DFT results

r2SCAN meta-GGA run on Li4Al2Ti5Nb4O25 (P1) finished: ion-clamped dielectric constant = 4.71, lowest optical phonon frequency = 58 cm⁻¹, highest zone-centre phonon wavenumber with the longitudinal-optical (LO) correction = 1019 cm⁻¹, highest principal index of refraction = 2.22, largest principal value of Z*(Nb) = 10.04 e
HSE06 hybrid DFT run on Li2AuAlSb2 (I-42d) finished: volume = 21.5 Å^3/atom